DFT results

We ran RPBE on B at the bcc Mo Σ19(116)[1$\bar{1}$0] STGB (number of solute atoms per unit GB area = 1.63 nm⁻²) (remark: the same calculation in r2SCAN missed its lab check) and found that its segregation energy from its most stable site in bulk Mo (negative if bound) (most stable site) is -3.10 eV.